DFT results

## Mn$_{3}$N (P6$_{3}$22)
r2SCAN+rVV10 results
remark: not the ground state
N(E) within ~0.2 eV of E$_{F}$: 0.375 states/eV per atom
spin polarisation in the vicinity of the Fermi level: 14.70 %
max. atomic spin moment m$_{s}$: 2.977 μB

## SrBi$_{2}$S$_{6}$ (P$\bar{3}$1m), -1% strain applied along the [1$\bar{1}$00] axis
optB86b-vdW results
N(E) within ~0.2 eV of E$_{F}$: 0.366 states/eV per atom

## Ti4Cr (I4/m), +3% biaxial strain in the (001) plane, other dimensions held
GGA-PBEsol results
N(E) within ~0.2 eV of E$_{F}$: 1.455 states/eV per atom
E$_{strained}$ − E$_{unstrained}$: 22.21 meV atom⁻¹
⟨σ$_{∥}$⟩ (tension positive): 7.148 GPa

## YRuIrGa2 (I-4m2)
SOGGA results
N(E) within ~0.2 eV of E$_{F}$: 0.542 states/eV per atom

## PtAg$_{2}$Cu (Cmmm)
HSE results
N(E) within ~0.2 eV of E$_{F}$: 0.256 states/eV per atom
mean Fermi velocity ⟨v$_{F}$⟩: 9.981 10⁵ m/s
VRH shear modulus G: 43.23 GPa
Hill-averaged Young's modulus: 117.0 GPa
polycrystalline Poisson's ratio ν (Hill average): 0.354
aggregate compressional wave velocity V$_{P}$: 3.897 km/s

## Ti$_{4}$AuC$_{2}$S (P$\bar{6}$m2), in the V$_{4}$AuC$_{2}$S lattice
BLYP results
N(E) within ~0.2 eV of E$_{F}$: 0.633 states/eV per atom

## Sr$_{2}$CuZn (Amm2), in the Sr$_{2}$IrZn lattice
GGA-PBEsol results
N(E) within ~0.2 eV of E$_{F}$: 0.618 states/eV per atom
mean Fermi velocity ⟨v$_{F}$⟩: 4.346 10⁵ m/s
orientationally averaged unscreened plasma frequency: 4.098 eV
direction-averaged resistivity scaling figure of merit (ρ$_{0λ}$): 16.30 10⁻¹⁶ Ω m²

## YPdAuAg (I$\bar{4}$m2)
GAM results
N(E) within ~0.2 eV of E$_{F}$: 0.532 states/eV per atom
mean Fermi velocity ⟨v$_{F}$⟩: 4.496 10⁵ m/s
orientationally averaged unscreened plasma frequency: 4.498 eV
Drude plasma frequency for light polarized in the basal plane: 4.753 eV
intraband plasma frequency ω$_{p}$ (E ∥ c): 3.938 eV
direction-averaged resistivity scaling figure of merit (ρ$_{0λ}$): 14.25 10⁻¹⁶ Ω m²

## Nb$_{2}$Al$_{3}$ (P4/m)
HSE results
N(E) within ~0.2 eV of E$_{F}$: 0.375 states/eV per atom

## Ti$_{4}$N$_{3}$ (I4/mmm)
HSE results
N(E) within ~0.2 eV of E$_{F}$: 0.376 states/eV per atom

## Pd$_{2}$In$_{3}$ (P$\bar{3}$m1), +2.4% strain applied along the [0001] axis
GGA-PBEsol results
N(E) within ~0.2 eV of E$_{F}$: 0.289 states/eV per atom
longitudinal stress in uniaxial tension (+) or compression (−): 3.144 GPa

## ZrSnTe (P4/nmm)
r²SCAN results
N(E) within ~0.2 eV of E$_{F}$: 0.232 states/eV per atom

## Ru$_{3}$Al$_{2}$Si (P4/mmm), in the Co$_{3}$Al$_{2}$Si lattice
LDA results
N(E) within ~0.2 eV of E$_{F}$: 0.474 states/eV per atom

## NiCu$_{2}$ (I4/mmm)
r2SCAN+SOC results
N(E) within ~0.2 eV of E$_{F}$: 0.608 states/eV per atom

## Ti5Zn (P4/mmm)
HSE results
N(E) within ~0.2 eV of E$_{F}$: 0.843 states/eV per atom

## WPd$_{2}$Ag (P4/mmm)
HSE results
N(E) within ~0.2 eV of E$_{F}$: 0.347 states/eV per atom
mean Fermi velocity ⟨v$_{F}$⟩: 7.116 10⁵ m/s
VRH shear modulus G: 73.88 GPa
Hill-averaged Young's modulus: 194.5 GPa
elastic stiffness constant C$_{11}$: 338.9 GPa
elastic stiffness constant C$_{12}$: 85.27 GPa

## ZnGePAs (R3m)
r²SCAN results
N(E) within ~0.2 eV of E$_{F}$: 0.043 states/eV per atom

## Hf$_{2}$WPt (Fm$\bar{3}$m)
WC results
N(E) within ~0.2 eV of E$_{F}$: 0.288 states/eV per atom
mean Fermi velocity ⟨v$_{F}$⟩: 4.256 10⁵ m/s

## SrHgSn (P63mc), +1% uniaxial strain along [0001]
GGA-PBEsol results
N(E) within ~0.2 eV of E$_{F}$: 0.146 states/eV per atom
E$_{strained}$ − E$_{unstrained}$: 0.361 meV atom⁻¹
longitudinal stress in uniaxial tension (+) or compression (−): 0.398 GPa

## Al$_{2}$PtPd (P4/mmm)
WC+SOC results
N(E) within ~0.2 eV of E$_{F}$: 0.331 states/eV per atom
mean Fermi velocity ⟨v$_{F}$⟩: 9.111 10⁵ m/s

## TiPdZn2 (F-43m)
LDA results
N(E) within ~0.2 eV of E$_{F}$: 0.475 states/eV per atom
mean Fermi velocity ⟨v$_{F}$⟩: 3.092 10⁵ m/s

## ZnSn (P-6m2)
GGA-PBEsol results
N(E) within ~0.2 eV of E$_{F}$: 0.418 states/eV per atom
mean Fermi velocity ⟨v$_{F}$⟩: 13.71 10⁵ m/s
orientationally averaged unscreened plasma frequency: 10.37 eV
Drude plasma frequency for light polarized in the basal plane: 10.46 eV
intraband plasma frequency ω$_{p}$ (E ∥ c): 10.18 eV
direction-averaged resistivity scaling figure of merit (ρ$_{0λ}$): 6.824 10⁻¹⁶ Ω m²

## CaTiIr$_{2}$ (P4/mmm)
PBEsol+SOC results
N(E) within ~0.2 eV of E$_{F}$: 0.419 states/eV per atom

## Ni$_{3}$In$_{2}$Te$_{2}$ (R$\bar{3}$m)
GGA-PBEsol results
N(E) within ~0.2 eV of E$_{F}$: 0.490 states/eV per atom
VRH shear modulus G: 37.03 GPa
Hill-averaged Young's modulus: 96.30 GPa
elastic stiffness constant C$_{11}$: 134.6 GPa
elastic stiffness constant C$_{12}$: 61.97 GPa
elastic stiffness constant C$_{13}$: 54.89 GPa

## Mo$_{2}$Ru (I4/mmm), in the Ta$_{2}$Ru lattice
r²SCAN results
N(E) within ~0.2 eV of E$_{F}$: 1.223 states/eV per atom
mean Fermi velocity ⟨v$_{F}$⟩: 4.042 10⁵ m/s
orientationally averaged unscreened plasma frequency: 6.504 eV
Drude plasma frequency for light polarized in the basal plane: 6.820 eV
intraband plasma frequency ω$_{p}$ (E ∥ c): 5.819 eV
direction-averaged resistivity scaling figure of merit (ρ$_{0λ}$): 5.636 10⁻¹⁶ Ω m²

## NiAlGe (F$\bar{4}$3m), +2.4% strain applied along the [110] axis
MS-PBEl results
N(E) within ~0.2 eV of E$_{F}$: 0.335 states/eV per atom
mean Fermi velocity ⟨v$_{F}$⟩: 8.968 10⁵ m/s
E$_{strained}$ − E$_{unstrained}$: 3.646 meV atom⁻¹
longitudinal stress in uniaxial tension (+) or compression (−): 3.577 GPa

## Zr$_{2}$Ta$_{3}$Ir (R$\bar{3}$m)
rSCAN results
N(E) within ~0.2 eV of E$_{F}$: 0.395 states/eV per atom

## CrAu$_{8}$ (I4/mmm)
GGA-PBEsol results
N(E) within ~0.2 eV of E$_{F}$: 0.367 states/eV per atom
spin polarisation in the vicinity of the Fermi level: -3.57 %
VRH shear modulus G: 26.45 GPa
Hill-averaged Young's modulus: 75.38 GPa
elastic stiffness constant C$_{11}$: 207.2 GPa
elastic stiffness constant C$_{12}$: 139.4 GPa

## TaPdSi (P-62m)
r2SCAN+rVV10 results
N(E) within ~0.2 eV of E$_{F}$: 0.759 states/eV per atom

## TaMoNiAl (F$\bar{4}$3m)
PBEsol+SOC results
N(E) within ~0.2 eV of E$_{F}$: 0.510 states/eV per atom

## Ni$_{4}$PtAl$_{5}$ (P4/mmm)
LDA results
N(E) within ~0.2 eV of E$_{F}$: 0.398 states/eV per atom

## Y$_{3}$Co$_{2}$Ga (P4/mmm), under biaxial strain of -2.25% in the (001) plane, other dimensions fixed
r²SCAN results
N(E) within ~0.2 eV of E$_{F}$: 0.480 states/eV per atom
spin polarisation in the vicinity of the Fermi level: -3.58 %
max. atomic spin moment m$_{s}$: 1.398 μB
⟨σ$_{∥}$⟩ (tension positive): -4.085 GPa